Computed values

[r2SCAN] platinum dibismuthide in P31m, No. 157, -3% biaxial strain in the (0001) plane, other dimensions held: near-Fermi-level density of states (DOS, window half-width ≈ 0.2 eV) = 0.340 states/eV per atom
[PBEsol] Si3C2 in Cm, -1.6% uniaxial strain along [010]: near-Fermi-level density of states (DOS, window half-width ≈ 0.2 eV) = 0.148 states/eV per atom
[PBEsol] B2 AgMg: near-Fermi-level density of states (DOS, window half-width ≈ 0.2 eV) = 0.280 states/eV per atom, mean carrier speed at the Fermi energy = 12.72 10⁵ m/s, temperature of fusion (T_fus) = 1100 K [observed: melting point 1094 K]
[revPBE+D3(BJ)] Pb4C3Ge in P-4m2, No. 115, +3% biaxial strain in the (001) plane, other dimensions held (remark: doubtful): near-Fermi-level density of states (DOS, window half-width ≈ 0.2 eV) = 0.215 states/eV per atom, E_strain = 16.20 meV/atom
[PBEsol] Al2CaSrO6 in P4/mmm, No. 123: near-Fermi-level density of states (DOS, window half-width ≈ 0.2 eV) = 0.644 states/eV per atom
[PBEsol] Ge4Sn in C2/m, No. 12 (remark: doubtful): near-Fermi-level density of states (DOS, window half-width ≈ 0.2 eV) = 0.041 states/eV per atom
[LDA] CuAl in Pm-3m, No. 221: near-Fermi-level density of states (DOS, window half-width ≈ 0.2 eV) = 0.324 states/eV per atom, mean carrier speed at the Fermi energy = 9.083 10⁵ m/s
[PBEsol] AuPt3 in Pm-3m, No. 221, on the lattice of Fe3Au (remark: doubtful): near-Fermi-level density of states (DOS, window half-width ≈ 0.2 eV) = 0.870 states/eV per atom, longitudinal sound velocity v_l (polycrystalline) = 5.813 km s⁻¹
[PBE+D3(BJ)] Sn2VS6 in P-3m1, No. 164: near-Fermi-level density of states (DOS, window half-width ≈ 0.2 eV) = 0.293 states/eV per atom, spin polarisation near the Fermi level = 85.69 %, largest local magnetic moment (spin contribution) = 1.150 μ_B
[PBE] TaTiBa2O6 in P4/mmm, No. 123, +2% biaxial strain in the (001) plane, other dimensions held: near-Fermi-level density of states (DOS, window half-width ≈ 0.2 eV) = 0.260 states/eV per atom, spin polarisation near the Fermi level = 16.54 %, largest local magnetic moment (spin contribution) = 0.259 μ_B, E_strain = 12.16 meV/atom, average of the two in-plane principal stresses (tension taken as positive) = 7.215 GPa
[WC] W2MoTa in Pmmm, No. 47: near-Fermi-level density of states (DOS, window half-width ≈ 0.2 eV) = 0.410 states/eV per atom, mean carrier speed at the Fermi energy = 7.569 10⁵ m/s
[PBE] RbFePBr in Cc, +2% uniaxial strain along [001] (remark: doubtful): near-Fermi-level density of states (DOS, window half-width ≈ 0.2 eV) = 0.702 states/eV per atom, E_strain = 2.411 meV/atom, stress along the uniaxial loading direction (positive for tension) = 1.313 GPa
[PBE] B2 MnNi, +2% biaxial strain in the (001) plane: near-Fermi-level density of states (DOS, window half-width ≈ 0.2 eV) = 0.675 states/eV per atom, mean carrier speed at the Fermi energy = 3.936 10⁵ m/s, spin polarisation near the Fermi level = -51.98 %, largest local magnetic moment (spin contribution) = 3.566 μ_B, average of the two in-plane principal stresses (tension taken as positive) = 2.099 GPa
[PBE] WVSi4 in C2/m, No. 12: near-Fermi-level density of states (DOS, window half-width ≈ 0.2 eV) = 0.333 states/eV per atom
[PBEsol] GeGa2Te4 in I-4m2: near-Fermi-level density of states (DOS, window half-width ≈ 0.2 eV) = 0.578 states/eV per atom
[PBE] IrNi3GeSi3 in Pm: near-Fermi-level density of states (DOS, window half-width ≈ 0.2 eV) = 0.278 states/eV per atom
[LDA] ZrHfN2 in P-6m2, No. 187, +1.6% biaxial strain in the (0001) plane: near-Fermi-level density of states (DOS, window half-width ≈ 0.2 eV) = 0.258 states/eV per atom, E_strain = 11.39 meV/atom, average of the two in-plane principal stresses (tension taken as positive) = 9.965 GPa
[TPSS] WVZrC2 in R3m, No. 160, +2.4% biaxial strain in the (0001) plane (remark: doubtful: the k-mesh, or the interpolation on it, may be too coarse): near-Fermi-level density of states (DOS, window half-width ≈ 0.2 eV) = 0.315 states/eV per atom
[RPBE] Ti2YLaO6 in P4/mmm, No. 123, at 9 GPa: near-Fermi-level density of states (DOS, window half-width ≈ 0.2 eV) = 0.383 states/eV per atom
[LDA] rocksalt zirconium(III) nitride in Fm-3m, No. 225, +2.4% biaxial strain in the (001) plane: near-Fermi-level density of states (DOS, window half-width ≈ 0.2 eV) = 0.340 states/eV per atom, mean carrier speed at the Fermi energy = 9.858 10⁵ m/s
[PBEsol] hexagonal close-packed zirconium: near-Fermi-level density of states (DOS, window half-width ≈ 0.2 eV) = 1.010 states/eV per atom, mean carrier speed at the Fermi energy = 3.394 10⁵ m/s, direction-averaged ω_p = 4.158 eV, ab-plane unscreened plasma frequency = 3.977 eV, Drude ħω_p (c-axis component) = 4.499 eV, orientationally averaged ρλ figure of merit = 12.42 10⁻¹⁶ Ω m²
[PW91] Ni3Mg3As4 in P-43m, No. 215 (remark: doubtful): near-Fermi-level density of states (DOS, window half-width ≈ 0.2 eV) = 0.518 states/eV per atom
[PBEsol] Cd3Cu3P4 in P-43m, No. 215, on the lattice of Cu3Zn3P4: near-Fermi-level density of states (DOS, window half-width ≈ 0.2 eV) = 0.423 states/eV per atom
[AM05] Zn3Cu in P6_3/mmc, No. 194: near-Fermi-level density of states (DOS, window half-width ≈ 0.2 eV) = 0.213 states/eV per atom
[LDA] hexagonal NiMnGe in P6_3/mmc, No. 194, -3% biaxial strain in the (0001) plane, other dimensions held: near-Fermi-level density of states (DOS, window half-width ≈ 0.2 eV) = 0.602 states/eV per atom, spin polarisation near the Fermi level = -10.03 %, largest local magnetic moment (spin contribution) = 2.333 μ_B
[PBE] InAuO2 in P3m1, No. 156: near-Fermi-level density of states (DOS, window half-width ≈ 0.2 eV) = 0.404 states/eV per atom, mean carrier speed at the Fermi energy = 2.687 10⁵ m/s
[revPBE] BaAl4 in I4/mmm, at 4 GPa: near-Fermi-level density of states (DOS, window half-width ≈ 0.2 eV) = 0.260 states/eV per atom
[PBE] Ti3TaSi4 in Pmmm, No. 47, -0.8% uniaxial strain along [100]: near-Fermi-level density of states (DOS, window half-width ≈ 0.2 eV) = 0.571 states/eV per atom
[PBEsol] Ni2Na in Fd-3m, No. 227 (remark: doubtful): near-Fermi-level density of states (DOS, window half-width ≈ 0.2 eV) = 1.126 states/eV per atom, largest local magnetic moment (spin contribution) = 0.125 μ_B
[LDA] MoTaSe4 in P-6m2, No. 187: near-Fermi-level density of states (DOS, window half-width ≈ 0.2 eV) = 0.450 states/eV per atom
[PBEsol] OsNbLi2O6 in R-3, No. 148: near-Fermi-level density of states (DOS, window half-width ≈ 0.2 eV) = 0.464 states/eV per atom, spin polarisation near the Fermi level = 45.06 %
[r2SCAN] Pd6LiNa in C2/m, No. 12, +1% biaxial strain in the (001) plane: near-Fermi-level density of states (DOS, window half-width ≈ 0.2 eV) = 1.051 states/eV per atom, E_strain = 1.112 meV/atom, average of the two in-plane principal stresses (tension taken as positive) = 1.299 GPa